r²SCAN gives CsYHgTe₃ (Cmcm, #63) a crystal density of 5.84 g/cc, a formation energy ΔEcp relative to the most competing phases of -21 meV atom⁻¹ and a cohesive energy per atom of 3.21 eV per atom.